Calculated properties

We ran SevenNet-0 (machine-learned potential) on a neutral vacancy on the oxygen sublattice (site 4 of 14) in α-O7Si2Y2 (44-atom cell, from the pure elements) and found that its formation energy is 6.16 eV.
When monoclinic CrLaOSe2 [No. 12] is calculated with r2SCAN+rVV10, the density of states within about 0.2 eV of the Fermi level is 0.072 states/eV per atom, the spin polarisation near the Fermi level is 62.18 % and the largest spin moment on one atom is 3.038 μB.
When a neutral cesium self-interstitial in tetragonal As3CsMg2Zn2 [No. 115] (32-atom cell, from the pure elements) is calculated with GAM (remark: doubtful: it includes the strain energy of another functional's geometry), the formation energy is 5.67 eV.
When monoclinic Hg4O2SeTeTl8 [No. 12] is calculated with GGA-PBEsol, the mean distance from Se to its 6 nearest neighbours is 3.005 Å and the mean distance from Te to its 6 nearest neighbours is 3.092 Å.
When a neutral vacancy on the iodine sublattice (site 1 of 2) in rhombohedral I6KNa2Sc [No. 146] (30-atom cell) is calculated with DFT-LDA, the net spin moment of the cell is 1 μB and the largest spin moment on one atom is 0.414 μB.
When neutral antisite strontium on the lead sublattice in tetragonal PbSr3Te4 [No. 123] (32-atom cell) is calculated with DD-PBE0, the calculated widest gap near the Fermi level is 2.137 eV and the calculated gap between filled and empty levels is 2.137 eV.
We ran r²SCAN on a strontium atom occupying a barium lattice site in cubic Ba3Ga4Ru4 [No. 217] (16.7% Sr) and found that its lattice constant a is 7.896 Å, its mean distance from the doped site to its 8 nearest neighbours is 3.221 Å and its change in volume per atom is -0.758 %.
When a nickel atom occupying an iridium lattice site (next to 3 Al and 6 Th) in trigonal AlIrTh [No. 157] (1 in 9) is calculated with DFT-LDA (remark: doubtful: it includes the strain energy of another functional's geometry), the substitution energy is 1.06 eV.